formula	system	method	remark	quadrupole coupling C_Q of ¹⁷O [MHz]
amorphous InGaZnO4 (cooled at 270 K/ps)	O atom (bonded to 3 Ga; 2.98 Å from the defect) at an O vacancy holding one H (charge -1; as H on metal; the missing O was bonded to 1 In, 1 Ga and 2 Zn; nearest metals Ga at 1.9 Å, In at 2.2 Å, Zn at 2.2 Å, Zn at 2.7 Å and Zn at 3.6 Å)	HSE06 on r2SCAN geometries	such values missed their lab check; a learned potential made the glass; it may ionize in a larger cell; metals trap two of the electrons, and in HSE06 such forms are almost never as stable as charge +1	5.23